Na4MnFeO6 (C2) by r2SCAN+U => formation energy -1.78 eV per atom